First-principles data

At the r²SCAN+rVV10 level, SnPbO2 (#7) shows a net spin moment of 0.00 μ_B/atom.
According to PBEsol, MgSnO6H6 (#1) has a net spin moment of 0.00 μ_B/atom.
According to r2SCAN, NbCo2Zn (Fm-3m) has a net spin moment of 0.00 μ_B/atom.
According to r²SCAN+rVV10, NaCsCl2 (#225) has a net spin moment of 0.00 μ_B/atom.